DFT results

Compound, Space group, expt., Functional, Conduction-band effective mass [m₀]
CdO, Pm-3n, CdO (Fm-3m): electron mass 0.2 m_e (300 K), DFT (r2SCAN), 0.17